PET-OMat-S (machine-learned potential) run on NbV2Ga2 (P4/mbm), Ti-for-vanadium substitution, 1/12 substitution finished: substitutional energy = -0.55 eV
r2SCAN run on Ni4AgIn (F-43m), Au substituting for Ag, 1 in 4 (remark: not the ground state; doubtful) finished: substitutional energy = -0.20 eV